Simulation summary

CaEuI4 in No. 10
functional: r2SCAN+rVV10
heat of formation: -1.84 eV atom⁻¹

Ca3GeO0.25N0.75 in No. 221, disordered solid solution
functional: DFT (r2SCAN)
heat of formation: -1.09 eV atom⁻¹

Cd0.35Zn0.65SnAs2 in No. 122, disordered solid solution
functional: r2SCAN+rVV10
heat of formation: -0.22 eV atom⁻¹

As2Te0.333Se2.667 in No. 12, disordered solid solution
functional: r2SCAN+rVV10
heat of formation: -0.11 eV atom⁻¹

LuV0.25Cr0.75O3 in No. 62, disordered solid solution
functional: r2SCAN+U
heat of formation: -3.21 eV atom⁻¹

In0.733Ca0.267Te in No. 225, disordered solid solution
functional: r2SCAN+rVV10
heat of formation: -0.75 eV atom⁻¹

AlScN (Al content 75%) in No. 186, disordered solid solution
functional: DFT (r2SCAN)
heat of formation: -1.64 eV atom⁻¹

Ni0.75Fe0.25CO3 in R-3c, random alloy
functional: r2SCAN+U
heat of formation: -1.53 eV atom⁻¹

Sn0.619Ti0.381O2 in P42/mnm, random alloy
functional: DFT (r2SCAN)
heat of formation: -2.39 eV atom⁻¹

V0.233Nb0.767B in No. 63, disordered solid solution
functional: DFT (r2SCAN)
heat of formation: -0.82 eV atom⁻¹

Bi5Cu4S10 in No. 12
functional: DFT (r2SCAN)
heat of formation: -0.36 eV atom⁻¹

chalcopyrite CuInSe2
functional: DFT (r2SCAN)
heat of formation: -0.56 eV atom⁻¹
experiment: formation enthalpy -200 kJ/mol, or -0.52 eV/atom

Ba3V1.5As0.5O8 in R-3m, random alloy
functional: DFT (r2SCAN)
heat of formation: -2.99 eV atom⁻¹

Pb0.75Sn0.25O in No. 129, disordered solid solution
functional: r2SCAN+rVV10
heat of formation: -1.32 eV atom⁻¹

RuAlGa (Ga content 50%) in No. 221, disordered solid solution
functional: DFT (r2SCAN)
heat of formation: -0.52 eV atom⁻¹

Bi in I4/mmm
functional: r2SCAN+rVV10
heat of formation: 0.08 eV atom⁻¹

GdTi0.5Ga0.5O3 in Pnma, random alloy
functional: r2SCAN+U
heat of formation: -3.28 eV atom⁻¹

Sc2Se3 in No. 164
functional: r2SCAN+rVV10
heat of formation: -1.90 eV atom⁻¹

ordered MoSe1.5S0.5 in No. 156
functional: r2SCAN+rVV10
heat of formation: -0.81 eV atom⁻¹

Zn0.633Pd0.367S in No. 216, disordered solid solution
functional: DFT (r2SCAN)
remark: The cell didn't keep the structure that is given, since its atoms lie 0.35 Å (rms) from their sites and it was strained by 6%, so its values are those of a distorted form
heat of formation: -0.60 eV atom⁻¹

Ga1.917Gd0.083O3 in C2/m, random alloy
functional: DFT (r2SCAN)
heat of formation: -2.14 eV atom⁻¹

Ti1.5Zr1.5Si in P42/n, random alloy
functional: DFT (r2SCAN)
heat of formation: -0.51 eV atom⁻¹

Sb1.917Rh0.083Se3 in Pnma, random alloy
functional: r2SCAN+rVV10
heat of formation: -0.28 eV atom⁻¹

(Lu0.1In0.9)2Si2O7 in No. 12, disordered solid solution
functional: DFT (r2SCAN)
heat of formation: -2.61 eV atom⁻¹